Computed values

| Compound | Symmetry | Method | Remark | Result |
|---|---|---|---|---|
| Mg3BeS4 | R-3m | r²SCAN+D4 | doubtful | direction-averaged hole mass m_h (harmonic mean) 0.663 m_e |
| Hg2SiSe4 | I-4, no. 82 | LMBJ | - | direction-averaged hole mass m_h (harmonic mean) 0.880 m_e |
| Ca6GeO8 | Fm-3m, no. 225 | r2SCAN | - | direction-averaged hole mass m_h (harmonic mean) 1.482 m_e |
| In2CH2 | P-3m1, no. 164 | TM | doubtful | direction-averaged hole mass m_h (harmonic mean) 0.254 m_e |
| Ba2PbF6 (barium lead fluoride) | Immm, no. 71 | MS-B86bl | - | direction-averaged hole mass m_h (harmonic mean) 3.323 m_e |
| Al5P2AsSb2 | I-4m2 | LDA | doubtful | direction-averaged hole mass m_h (harmonic mean) 0.265 m_e |
| Mg2GeO4 (magnesium orthogermanate) | P-3m1, no. 164 | r2SCAN | - | direction-averaged hole mass m_h (harmonic mean) 8.736 m_e; highest phonon frequency at q = 0 for the cell used in the calculation 802.4 cm⁻¹ |
| SnCd2Zn3Te6 | P3m1 | GLLB-SC | - | direction-averaged hole mass m_h (harmonic mean) 0.563 m_e |
| CaTiTeO6 | P312, no. 149 | LDA | - | direction-averaged hole mass m_h (harmonic mean) 5.130 m_e |
| BeZnGeSiAs4 | I-4 | PBEsol | - | direction-averaged hole mass m_h (harmonic mean) 0.159 m_e; Hill shear modulus 48.01 GPa; Young's modulus E in the Hill approximation 118.7 GPa; elastic stiffness constant C11 120.0 GPa; elastic stiffness constant C12 52.54 GPa |
| BaZrN2 (barium zirconium nitride) | I-42d, no. 122 | r2SCAN | - | direction-averaged hole mass m_h (harmonic mean) 0.889 m_e |
| Bi3SbS3Te3 | Pm, no. 6 | r²SCAN+D3(BJ) | doubtful | direction-averaged hole mass m_h (harmonic mean) 0.401 m_e |
| KNaCdSnS4 | I-4, no. 82 | r²SCAN+D3(BJ)-ATM | - | direction-averaged hole mass m_h (harmonic mean) 0.934 m_e; highest phonon frequency at q = 0 for the cell used in the calculation 361.3 cm⁻¹ |
| Cd3Zn4S7 (cadmium zinc sulfide) | R3m, no. 160 | PBEsol | - | direction-averaged hole mass m_h (harmonic mean) 0.450 m_e; Hill shear modulus 24.66 GPa; Young's modulus E in the Hill approximation 66.11 GPa; elastic stiffness constant C11 105.1 GPa; elastic stiffness constant C12 49.07 GPa |
| HfSnPtS6 (hafnium tin platinum sulfide) | P3m1, no. 156 | r2SCAN | - | direction-averaged hole mass m_h (harmonic mean) 1.395 m_e |
| ordered CuAlSe0.5S0.5Te | C2, no. 5 | vdW-DF2 | - | direction-averaged hole mass m_h (harmonic mean) 0.307 m_e; highest phonon frequency at q = 0 for the cell used in the calculation 336.7 cm⁻¹; mixing energy relative to CuAlSTe and CuAlSeTe in the I212121 structure -1.399 meV per atom |